Simulation summary

According to HSE06 hybrid DFT, Al_B–N_B in h-BN (at the measured lattice, charge -1, spin 1/2, about C1 symmetry, nucleus: B with 3 N at 1.48 to 1.50 Å, with the most spin) (remark: this charge is never the stable one; a lower, rearranged state exists; in a test radical the isotropic part was over 25% off the all-electron value) has a smallest-magnitude ¹¹B A-tensor principal component of 23.4 MHz, an intermediate-magnitude principal value of A(¹¹B) of 23.6 MHz, a boron-11 HFC principal value (largest in magnitude) of 83.4 MHz and a core-polarization contribution to the ¹¹B isotropic hyperfine coupling constant of -23.9 MHz.